Computed values

| formula | symmetry | system | method | remark | result |
|---|---|---|---|---|---|
| Zr diffusion along the Σ11 (113)[1-10] symmetric tilt grain boundary in fcc Al | - | - | RPBE | the same calculation in r2SCAN missed its lab check | E_m(Zr_Al–V_Al) along [1-10] 0.82 eV; E_m(Zr_Al–V_Al) along [33-2] 1.32 eV |
| cubic Y₂O₃ | - | Al-for-Y substitution, charge -1, C1 but nearly C2 symmetry, local vibrational mode: the only one found about its light atoms, mostly of atoms other than the defect's Al | PBEsol at r2SCAN's lattice | its lab check passed, but had no case like this; may lie within the host's longitudinal optical band | harmonic frequency 606 1/cm |
| monoclinic ZrO₂ | P2₁/c | defect pair of a Mg-for-Zr substitution and an Y-for-Zr substitution, charge 0, spin 1/2, about C1 symmetry, nucleus: O with 3 Zr at 2.07 to 2.14 Å, 2.6 Å from the atom with the most spin | DFT-HSE06 | - | integrated p spin density inside the atomic PAW sphere 0.032 electrons |
| H–Si(111) (one H on each surface Si) | - | ordered monolayer of the alkene C13H24 (Si-H* + R-CH=CH2 → Si-CH2CH2R*, R = undec-10-enyl), 3.13 molecules per square nanometre, with 2 in the computational cell | optB88-vdW on rev-vdW-DF2 geometries | not checked against measurements | ΔE_rxn per molecule (vs uncoated surface + gas, negative if favourable) -2.51 eV |
| amorphous In-Ga-Zn-O (In:Ga:Zn = 1:2:1) | - | In atom (with a share of the trapped electrons; neighbours O at 2.14, 2.25, 2.35, 2.54 and 2.54 Å; nearest metal Ga at 2.70 Å; 3.58 Å from the defect) at interstitial H (charge -1; as a hydroxyl; nearest metals Zn at 2.5 Å, Zn at 2.5 Å, Ga at 2.6 Å, Ga at 2.6 Å and Ga at 2.9 Å) | LAK ΔSCF on r2SCAN geometries | not checked against measurements; a learned potential made the glass; metals trap two of the electrons, and in HSE06 such forms are almost never as stable as charge +1; includes a lasting rearrangement of the glass; without the cell's charged background, about 0.2 eV higher per unit of positive charge | In 3d BE shift vs. mean In BE of the defect-free film -0.09 eV |
| amorphous-phase Si₂N₂O | - | reaction Si-O + H2S → Si-SH + H-O of one molecule with one Si-O bond, one site selected for a low-lying transition state and product, d(Si–O) = 1.63 Å, ∠Si–O–Si = 120°, attacked Si with 3 O and 1 N neighbors, leaving O with 2 Si | PBE0-D3(BJ) on r2SCAN+rVV10 geometries | the same calculation in r2SCAN+rVV10 missed its lab check on reaction energies; a learned potential made the glass; the attacked bond doesn't fully break | reaction energy relative to the gas-phase molecule and the pristine glass (negative = exothermic) -0.24 eV |
| a-GaZnO (Ga:Zn = 1:5) | - | Ga atom (bonded to 4 O at 1.81 to 1.88 Å) (the higher in coupling of 2 such), no defects, quench #5 | HSE06 on r2SCAN geometries | such values missed their lab check; a learned potential made the glass | ⁷¹Ga NMR quadrupolar coupling parameter C_Q 16.9 MHz |
| a single Rh adatom on monolayer MoSe2 | - | - | r2SCAN+rVV10 | this method missed its lab check on metal adatoms | adsorption energy relative to the free atom (negative = bound) -2.687 eV |
| interstitially incorporated H close to where an amorphous Al₂O₃ film meets bixbyite-phase In₂O₃(001) | - | distance to interface 1 = 2.1 Å, in a-Al₂O₃, CN(O) = 1 at q = +1, CN(Al) = 1 at q = -1 | TASK | one site in one model; one charge is only metastable; the same calculation in HSE06 missed its lab check | thermodynamic charge transition level ε(+1/-1) above the valence-band maximum of bixbyite In₂O₃ 3.63 eV |
| Al(C2H5)2F adsorbed on Al-terminated D023-ZrAl3(110) | - | - | r2SCAN+rVV10//rev-vdW-DF2 | the same calculation in rev-vdW-DF2 missed its lab check on binding energies; some starts fell apart, so it may be short-lived | G_ads (harmonic), 10 Pa, 200 °C -0.53 eV; G_ads (harmonic), 10 Pa, 300 °C -0.24 eV; G_ads (harmonic), 10 Pa, 400 °C 0.05 eV |
| wurtzite AlN | P63mc | Mg on Al's site next to S on N's site, charge 0, atom: Al with 3 N at 1.85 to 1.87 Å and 1 S at 2.19 Å, 2.2 Å from the defect | DFT-r2SCAN | - | ground-state q_Bader(Al) 2.37 e; shift in the QTAIM atomic charge of Al from its value in the defect-free crystal -0.03 e |
| gaseous SiMeI | - | name: iodo(methyl)silicon | binary-encounter-Bethe (BEB) theory on Hartree-Fock orbitals with an ωB97M-V threshold | this method missed its lab check | maximum total ionisation cross section by electron impact 12.0 Å² |
| Se-substitutional As in freestanding ML 1T-SnSe₂ | - | - | dielectric-dependent range-separated hybrid r2SCAN | one charge is never the lowest in HSE06 (negative U); such values missed their lab check | (0/-) level relative to the valence band maximum 1.23 eV; (0/-) level's depth below the conduction band minimum 1.13 eV; vacuum-aligned ε(0/-1) -5.82 eV |
| reaction Ni(CH3N(CH3)CH2C(CH3)O)(dmap)* → Ni(dmap)* + CH3N(CH3)CH2C(CH3)O* on Al-terminated Ni2Al3(10-11) | - | dmap: 1-dimethylamino-2-propoxide | rev-vdW-DF2 | this method puts whole depositions too far uphill; a bond is so stretched that an adsorbate may be little more than its pieces | reaction energy E_rxn, non-interacting separate adsorbates -1.19 eV |
| a-InGaO (In:Ga = 1:1) | - | In atom (bonded to 5 O; to 6 O without the defect; 3.91 Å from the defect) at interstitial H (charge +1; as a hydroxyl; nearest metals In at 2.5 Å, In at 2.6 Å, In at 2.7 Å, Ga at 2.8 Å and Ga at 2.8 Å) | DFT-r2SCAN | not checked against measurements; a learned potential made the glass; includes a lasting rearrangement of the glass; without the cell's charged background, about 0.2 eV higher per unit of positive charge; with the core hole its sign may differ | ΔE_B(In 1s, initial state) with respect to the pristine-film In average 0.36 eV; In 1s binding energy shift in the initial-state approximation, relative to the same atom without the defect 0.20 eV |
| AlCu₃ | Pmmn | free-standing 1.16 nm thick (010) film, a shorter than b, 9 atomic layers, Al/Cu-terminated on both faces, 300 K, current along [001] | DFT-r2SCAN | not checked against measurements | ballistic-limit G/W 12.6 G₀/nm; ballistic conductance per unit cross-sectional area 0.844 ×10¹⁵ S/m²; ratio of ballistic conductance per cross-sectional area to that of the bulk 0.894; conductivity relative to bulk at the same constant relaxation time 0.889 |